With B2GP-PLYP-D3(BJ)//ωB97X-D3(BJ), we obtain for the gas-phase DI channel e⁻ + CHFI2 → 2e⁻ + CHI2⁺ + F (remark: this method's mean absolute error is over its lab check's limit) a thermodynamic threshold (T = 0 K) of 12.03 eV.

Calculations on the gas-phase dissociative ionization e⁻ + InMe2(OH) → InMe2 + OH⁺ + 2 e⁻ with ωB97M-V//ωB97X-D3(BJ) (remark: not checked against measurements) yield a thermodynamic threshold (T = 0 K) of 16.97 eV.

With CCSD(T)//ωB97X-D3(BJ), we obtain for the gas-phase dissociative ionization e⁻ + InH(NMe3) → InH + NMe3⁺ + 2 e⁻ (remark: not checked against measurements) a thermodynamic threshold (T = 0 K) of 8.38 eV.

Calculations on the electron-induced heterolytic cleavage IrH(CO) → Ir(CO)⁺ + H⁻ in the gas phase with ωB97M-V//ωB97X-D3(BJ) (remark: not checked against measurements; unsure, as CCSD(T) disagrees; includes a large, rough spin-orbit shift) yield a thermodynamic threshold (T = 0 K) of 10.28 eV.